{"compound": "α-quartz SiO2", "space_group": "P3221", "system": "Nb on Si's site, net spin 1 μB at charge 0 and 2 μB at charge -1", "method": "HISS", "remark": "such barriers missed their lab check, and real ones can be far lower", "classical capture barrier from the configuration-coordinate curves (electron capture at charge 0) [eV]": 0.02, "Marcus capture barrier (electron capture at charge 0) [eV]": 0.02}